compound; symmetry; case; method; remark; result
asymmetric 46.8° grain boundary (1 -12 8)/(14 -3 2) (Σ19) in L12 Al3Sc; -; -; r2SCAN + Landauer transport; this method missed its lab check on pure metals' clean boundaries; "specific resistance 1.71 fΩ m²; mean electron reflection probability (incident from the (1 -12 8) grain) 49.5 %; mean electron reflection probability (incident from the (14 -3 2) grain) 49.9 %; Landauer conductance per area 0.2903 ×10¹⁵ S/m²"
gaseous SnHEt2; -; name: diethylhydridotin; B2GP-PLYP-D3(BJ)//ωB97X-D3(BJ); not checked against measurements; "vertical ionization energy 7.27 eV; adiabatic ionization energy 6.47 eV; vertical electron affinity 1.01 eV; adiabatic electron affinity 1.63 eV; anion vertical detachment energy 2.02 eV"
CO2 adsorbed on amorphous Si3N4 with 4.3 NH2 and 4.3 NH per nm²; -; molecular adsorption, coverage 0.86 nm⁻²; RPBE-D3//r2SCAN+rVV10; "not checked against measurements; one small patch, and a learned potential made the glass; the surface is metastable, as it has a lower form; at best metastable, as a reacted form is lower in r2SCAN+rVV10"; adsorption energy (negative if bound) -0.42 eV
gaseous SnCl3(dmae); -; name: trichloro(2-dimethylaminoethoxo)tin; binary-encounter-Bethe (BEB) theory on Hartree-Fock orbitals with an ωB97M-V threshold; not checked against measurements; "electron-impact ionization rate coefficient (Maxwellian electrons, kT = 2 eV) 3.6e-16 m³/s; electron-impact ionization rate coefficient (Maxwellian electrons, kT = 3 eV) 3.6e-15 m³/s; electron-impact ionization rate coefficient (Maxwellian electrons, kT = 5 eV) 2.7e-14 m³/s; electron-impact ionization rate coefficient (Maxwellian electrons, kT = 10 eV) 1.6e-13 m³/s"
a free-standing (001) film of 6 cation layers cut from polar orthorhombic (Pca21) Hf0.5Zr0.5O2; -; polar axis c, Hf and Zr in alternate planes, with 1 × (O replaced by 2 Cl) on each face per 26 Å² cell, faces named by its polarization as cut; r2SCAN+rVV10; "not checked against measurements; the film left that phase as it relaxed, and what it became depends on the search"; "mean cation Bader charge in cation layer 1 (counted from the polarization's positive face) 2.55 e; mean cation Bader charge in cation layer 2 (counted from the polarization's positive face) 2.66 e; mean cation Bader charge in cation layer 3 (counted from the polarization's positive face) 2.66 e; mean cation Bader charge in cation layer 4 (counted from the polarization's positive face) 2.66 e; mean cation Bader charge in cation layer 5 (counted from the polarization's positive face) 2.66 e; mean cation Bader charge in cation layer 6 (counted from the polarization's positive face) 2.56 e"
3C-silicon carbide; -; Sc dopant on a C site, defect charge +3, off-center Sc resembling an interstitial next to a vacancy, scattering by free carriers excluded, 1e20 defects per cm³; HSE06 (partly with r2SCAN force constants) + T-matrix and Boltzmann transport; "the same calculation in r2SCAN missed its lab check on dopants that give free carriers; from a small supercell, whose images affect the defect strongly; rough, as an atom is too loosely held to be harmonic"; "mean phonon-defect scattering rate from the mass change alone (2 THz) 0.097 ns⁻¹; mean phonon-defect scattering rate from the mass change alone (3 THz) 0.57 ns⁻¹; mean phonon-defect scattering rate from the mass change alone (4 THz) 2.3 ns⁻¹; mean phonon-defect scattering rate from the mass change alone (6 THz) 24 ns⁻¹; mean phonon-defect scattering rate from the mass change alone (8 THz) 87 ns⁻¹; mean phonon-defect scattering rate from the mass change alone (12 THz) 34 ns⁻¹"
α-quartz SiO2; P3221; Ga on Si's site next to interstitial H, charge -1, spin 1/2, about C1 symmetry, nucleus: O with 1 Si at 1.57 Å and 1 Ga at 1.82 Å, 1.82 Å from the atom with the most spin; PBEsol on HSE06 geometries; this charge is never the stable one; "isotropic ¹⁷O hyperfine coupling a -94.3 MHz; axial ¹⁷O hyperfine coupling b (A∥ = a + 2b) -10.5 MHz; quadrupole coupling eQVzz/h of ¹⁷O -4.70 MHz; net spin on the atom (in its Voronoi cell) 0.077 electrons"
a-In–Ga–Zn–O with cation ratio In:Ga:Zn = 1:1:4; -; "O atom (bonded to 2 In and 1 Zn; to 2 In and 2 Zn without the defect; 2.98 Å from the defect) at an O vacancy (charge 0; the missing O was bonded to 1 In and 3 Zn; nearest metals Zn at 1.5 Å, Zn at 1.7 Å, Zn at 1.8 Å, In at 2.3 Å and Zn at 3.3 Å)"; LAK on r2SCAN geometries; "such values missed their lab check; a learned potential made the glass"; quadrupole coupling C_Q of ¹⁷O -2.74 MHz
polar orthorhombic (Pca21) HfO2 with Ta on 6.25% of the cation sites and N on 3.12% of the anion sites; -; stress-free, one quasi-random Hf30Ta2O62N2 cell; HSE06 on r2SCAN+rVV10 geometries; not checked against measurements; calculated band gap (counting any defect levels) 5.03 eV
gas-phase dissociative ionization e⁻ + SnCl4(NCMe) → SnCl4 + MeCN⁺ + 2 e⁻; -; NCMe: acetonitrile; PBE0-D3(BJ)//ωB97X-D3(BJ); not checked against measurements; thermochemical threshold energy at 0 K 12.07 eV
amorphous In-Ga oxide (In:Ga = 1:1); -; "Ga atom (bonded to 5 O; 3.78 Å from the defect) at an O vacancy (charge 0; the missing O was bonded to 1 In and 2 Ga; nearest metals Ga at 1.5 Å, Ga at 1.6 Å, In at 2.3 Å, In at 3.5 Å and Ga at 3.6 Å)"; LAK on r2SCAN geometries; "such values missed their lab check; a learned potential made the glass; includes a lasting rearrangement of the glass"; quadrupole coupling C_Q of ⁷¹Ga 13.3 MHz
Li+Zr co-substituted GaN in the zinc blende structure (cation site fractions: Li 4.17%, Zr 8.33%); -; fully relaxed Ga42Zr4Li2N48 supercell, one special quasi-random structure; r2SCAN+rVV10; -; "effective coordination number of N 3.9; mean bond length of N 1.960 Å"
isolated Al⁰–Pt⁰ atom pair; -; lowest electronic state found, relative to the separated-atom limit; scalar-relativistic CCSD(T); "not checked against measurements; lacks spin-orbit coupling, which matters here"; "interaction energy (1.5 Å apart) 8.109 eV; interaction energy (1.6 Å apart) 3.241 eV; interaction energy (1.8 Å apart) -1.881 eV; interaction energy (2 Å apart) -3.727 eV"
the gas-phase dissociative ionization e⁻ + ZnH(hmds) → ZnH⁺ + hmds + 2 e⁻; -; hmds: bis(trimethylsilyl)amido; B2GP-PLYP-D3(BJ)//ωB97X-D3(BJ); not checked against measurements; thermochemical threshold energy at 0 K 12.04 eV
hydrogenated amorphous silicon carbide (a-SiC:H, 42 at.% H, Si40C44H60 cell); -; reaction Si-CH3 + H2O → Si-OH + CH4 of one molecule with one Si-CH3 bond, at one 1.88 Å bond picked for a low transition state, with the attacked Si bonded to 2 C and 2 Si, and the leaving C to 3 H and 1 Si at angles of 108°, 109° and 114° to the bond; transition-state theory on r2SCAN+rVV10; "not checked against measurements; the glass is a bond-switching model; no tunnelling or back reaction"; "log10 of the prefactor in s⁻¹ (including the zero-point term, 25 °C) 13.2; log10 of the rate constant in s⁻¹ (once the molecule is beside the bond, 400 °C) -1.2; log10 of the rate per bond in s⁻¹ (in equilibrium with the gas at 1 bar, 400 °C) -6.4; log10 of the prefactor in s⁻¹ (including the zero-point term, 400 °C) 11.9; log10 of the rate constant in s⁻¹ (once the molecule is beside the bond, 900 °C) 4.0; log10 of the rate per bond in s⁻¹ (in equilibrium with the gas at 1 bar, 900 °C) -1.4"
bare Mo(110); -; "reaction Hthd → thd* + H* (by O-H scission; Hthd = 2,2,6,6-tetramethyl-3,5-heptanedione (enol)), 1.54 nm² cell"; optB88-vdW//r2SCAN+rVV10; r2SCAN+rVV10 missed its lab check on barriers; "activation barrier (from the adsorbed state) 0.61 eV; transition-state energy (relative to the separated reactants) -2.12 eV"
gaseous SiF3O; -; name: trifluorosiloxy radical; ωB97M-V//ωB97X-D3(BJ); -; adiabatic ionization energy 12.63 eV
the aqueous conversion of [AsO2(HO2)2(OH)]²⁻ (trigonal bipyramidal, singlet, ligand bound by 2 O, protonated at O ×2) to [AsO(HO2)2(OH)3]²⁻ (octahedral, singlet, ligand bound by 2 O, protonated at O ×2); -; "balanced by liquid water; ligand, in any protonation state: peroxide"; LC-ωPBE-D3(BJ)/SMD//B3LYP-D4 with no outer waters; not checked against measurements; standard Gibbs energy change at 25 °C 24.5 kJ/mol
otherwise H-terminated Si(001)-2×1; -; "band of the Si-H stretch of SiH bonded to Cl and two Si (one mode per cell) at the reacting site before the step Cl* + H* → HCl(g) (with both atoms from the first of two neighbouring top atoms that aren't dimerised (SiH-Cl and GeH-H); each site atom also has an outer H), 2.4 nm² surface cell"; rev-vdW-DF2; -; harmonic wavenumber 2086 cm-1
aqueous equilibrium [Hf(H2O)8]⁴⁺ + F⁻ ⇌ [HfF(H2O)7]³⁺ + H2O; -; -; ωB97M-V/C-PCM//B3LYP-D4 with no outer waters; the same calculation in ωB97M-V/SMD missed its lab check; log10 of the binding constant at 25 °C 35.3
gaseous SnCl4(NH2Me); -; -; PBE0-D3(BJ); -; "dipole moment 6.27 D; HOMO energy -8.67 eV; calculated HOMO-LUMO gap 6.10 eV; zero-point energy 191.6 kJ/mol; standard entropy at 298 K 453 J/(mol K); harmonic wavenumber of the strongest infrared band 373 cm-1"
interstitial H in amorphous In-Ga-Zn oxide (In:Ga:Zn = 1:1:2); -; mean over 7 sites with 2 Zn around the site, Fermi level at the conduction band minimum, against ½H2; HSE06; "a learned potential made the glass; not checked against measurements"; formation energy (charge -1, counting only the hydride at -1) 0.93 eV
amorphous In-Ga-Zn oxide (In:Ga:Zn = 1:3:2); -; "Ga atom (with a share of the trapped electrons; neighbours O at 1.85, 1.88 and 1.98 Å; nearest metal Ga at 2.40 Å; 5.26 Å from the defect) at interstitial H (charge -1; as a hydroxyl; nearest metals Zn at 2.6 Å, In at 2.6 Å, In at 2.7 Å, Ga at 3.0 Å and Ga at 3.1 Å)"; r2SCAN; "a learned potential made the glass; metals trap two of the electrons, and in HSE06 such forms are almost never as stable as charge +1"; gain of s electrons in the atom's sphere (relative to the same atom without the defect) 0.11
dissociation of adsorbed Al(CH3CH(CH2)CH3)2Cl into adsorbed Al(CH3CH(CH2)CH3)Cl and CH3CH(CH2)CH3 on Al/Rh-terminated RhAl(110); -; -; harmonic transition-state theory on RPBE//rev-vdW-DF2; -; "log10 of the backward rate constant in s⁻¹ (300 °C, per site at unit coverages) 6.4; log10 of the reaction probability per collision from the gas (300 °C) -7.2"